detailed balance with unit sticking on optB88-vdW//rev-vdW-DF2 predicts that Mo(110)-adsorbed Si(CH₃)₃(OC(CH₃)(CHC(CH₃)(O))) (remark: the same calculation in rev-vdW-DF2 missed its lab check on binding energies) has a log10 of the desorption rate constant in s⁻¹ (200 °C) of -15.1, a log10 of the desorption rate constant in s⁻¹ (300 °C) of -8.8 and a log10 of the desorption rate constant in s⁻¹ (400 °C) of -4.4. rev-vdW-DF2 predicts that the band of the symmetric N-C stretch of CH3 bonded to N (mixed with the rock of CH3 bonded to N; one mode per cell) at the reacting site after the step O-H* + O-Hf(C5H5)(NMe2)2* → (O)2Hf(C5H5)(NMe2)* + HNMe2 (earlier: HfCp(NMe2)3 binds at O-H and loses NMe2 as HNMe2) on OH-terminated amorphous SiO₂ (4.1 OH nm⁻²) (supercell cross-section 1.5 nm²) (remark: one small patch, and a learned potential made the glass; the product may have lower forms) has a mean length of the stretching bonds of 1.472 Å. r2SCAN+rVV10 gives GeMe4 adsorbed on hydroxylated α-Al2O3(0001), with 15.3 bridging OH per nm² (molecular adsorbate, areal density 0.73 nm⁻²) (remark: not checked against measurements) an adsorption energy (negative if bound) of -0.45 eV. HISS gives interstitial H near the interface of SiO2 on Si(001) (model 2) (0.4 Å into the Si from interface 2, bonded to 2 Si at charge +1, bonded to 1 Si at charge -1) (remark: one site in one model; shallow levels aren't counted; its depth differs with its charge) a stable charge with the Fermi level at the VBM of Si of 1 e and a stable charge with the Fermi level at the CBM of Si of -1 e.